First-principles data

Bi2OSF2 [Pmc21] by HISS+SOC → electron effective mass 0.82 m0
SrPtTeO6 [P312] by HISS → electron effective mass 2.64 m0